Si4GeSn3 (Cm) / PBEsol / length of lattice vector a 13.79 Å / lattice parameter b 4.144 Å / c-axis lattice parameter 7.191 Å / ρ_calc 4.436 g/cm3 / mean distance to the closest neighbouring atom 2.455 Å / conventional unit cell angle β 99.60 degrees
Ni4Si3Ge (Pm), -0.75% biaxial strain in the (010) plane / PBE / distance from Si to its farthest first-shell neighbor 2.748 Å / ε⊥ (normal to the (010) plane) 1.009 %